We ran HSE on AgSr2LaSe4 [P2/m] and found that its speed of sound (shear waves, polycrystal) is 2.059 km s⁻¹ and its Debye temperature Θ_D from the average sound velocity is 223.3 K. We ran rVV10 on SSe3Te2Ti3 [P3m1, no. 156] (remark: without LO-TO splitting) and found that its maximum zone-center phonon frequency (no LO-TO splitting) is 316 cm^-1. We ran DFT-LDA on Ag3AsK3P [R3m, no. 160] and found that its hole effective mass (harmonic mean over directions) is 0.407 m₀. We ran DFT-LDA on NiNbP2 [P63/mmc] and found that its E_form is -0.9 eV atom⁻¹. We ran GGA-PBEsol on Ag2GeHgSSe3 [Cm, no. 8] (biaxially strained by +0.5% in the (001) plane) and found that its atomic volume is 25 Å³/atom. We ran GGA-PBEsol on Ag2Cu3Ir [P2/m, no. 10] and found that its near-Fermi-level density of states (DOS, window half-width ≈ 0.2 eV) is 0.599 states/eV per atom, its arithmetic mean of the Voigt and Reuss shear moduli is 51.37 GPa, its Young's modulus (Voigt–Reuss–Hill average) is 140.4 GPa, its Poisson's ratio (Hill) is 0.366, its polycrystalline longitudinal sound velocity is 4.466 km s⁻¹ and its speed of sound (shear waves, polycrystal) is 2.050 km s⁻¹. We ran r²SCAN on Ag2CdS4Si [Pmn21, no. 31] ((010) biaxial strain, ε_∥ = +2.4%, ε_⊥ = 0) and found that its elastic strain energy is 10.20 meV atom⁻¹ and its average in-plane stress (tensile positive) is 2.921 GPa. When BiK4SbZn [R3m, no. 160] is calculated with PET-OMAD-S (machine-learned potential), the arithmetic mean of the Voigt and Reuss shear moduli is 5.70 GPa, the Young's modulus (Voigt–Reuss–Hill average) is 14.83 GPa, the ω_max(Γ) of the simulation cell is 269.8 cm^-1, the formation energy referenced to the R-3m phases of K4ZnSb2 and K4ZnBi2 is 0.156 meV atom⁻¹ and the Poisson's ratio (Hill) is 0.300. We ran DFT-LDA on Ag3NaSe4Zr [P-43m, no. 215] and found that its hole effective mass (harmonic mean over directions) is 0.565 m₀. When Br2I4Li5Na [Cmmm, no. 65] is calculated with evGW0@PBEsol, the computed band gap E_g is 6.0 eV. When Al2As3PSr3 [C2, no. 5] (-1.2% [100] uniaxial strain) is calculated with r2SCANh, the computed band gap E_g is 2.1 eV. We ran r²SCAN on GaAlN2 [P4/nmm] (at 2.5 GPa) and found that its atomic volume is 9 Å³/atom.